Computed values

* C8O4Te2 (space group Pca2_1, #29): r²SCAN+D3(BJ) density 3.068 g/cm³, mean distance to the nearest neighbour 1.378 Å, lattice constant a 15.49 Å, lattice constant b 6.097 Å, lattice constant c 9.517 Å, mean distance from the Te site to its 2 nearest neighbours 2.072 Å